When one impact of a neutral 25 eV Ar atom on silicon (111) terminated atop every surface silicon atom by hydrogen, with 7.8 hydrogen per nm² exchanged for fluorine (θ = 0°, impact point 0.1 Å from the uppermost Si atom, impact parameter 0.10 Å to an F at +1.6 Å and 0.10 Å to an Si at 0 Å relative to the top, T_s = 0 K, at the instant of maximum projectile force) is calculated with r2SCAN molecular dynamics (remark: one trajectory, not a mean), the force on the projectile is 32.9 eV/Å, the distance from the projectile to the nearest F atom is 1.52 Å, the depth of the projectile (below the host's highest atom, negative above it) is -2.78 Å and the kinetic energy of the projectile is 6.63 eV.
When one impact of a neutral 25 eV Ar atom on β-phase Si3N4(0001) with NH2 at 6.0 and NH at 6.0 per nm², following replacement of 6.0 NH2 per nm² with F (impinging normally, impact parameters 0.14 Å (H, 0.7 Å above the top) and 0.53 Å (N, 0.2 Å below the top), slab 0 K, at the peak-force instant for the projectile) is calculated with r2SCAN molecular dynamics (remark: one trajectory, not a mean), the force on the projectile is 17.8 eV/Å, the distance from the projectile to the nearest H atom is 1.56 Å and the depth of the projectile (below the host's highest atom, negative above it) is -1.04 Å.
When one impact of a neutral 50 eV Ar atom on pristine Cu(111) (θ_i = 55° from the normal, impact parameters b_1 = 1.03 Å and b_2 = 1.82 Å (both top-layer Cu), T_s = 0 K, at F_max on the projectile) is calculated with r2SCAN molecular dynamics (remark: one trajectory, not a mean), the force on the projectile is 54.8 eV/Å, the distance from the projectile to the nearest Cu atom is 1.44 Å, the depth of the projectile (below the host's highest atom, negative above it) is -1.26 Å and the kinetic energy of the projectile is 33.94 eV.
When one impact of a neutral 15 eV Ar atom on isolated h-BN monolayer (incident along the normal, aimed at a point 0.1 Å from the highest B atom, on a line that passes 0.10 Å from B at the top and 1.38 Å from N at the top, slab at 0 K, at the moment of the greatest force on the projectile) is calculated with r2SCAN molecular dynamics (remark: one trajectory, not a mean), the force on the projectile is 20.8 eV/Å, the distance from the projectile to the nearest B atom is 1.54 Å, the depth of the projectile (below the host's highest atom, negative above it) is -1.32 Å and the kinetic energy of the projectile is 3.52 eV.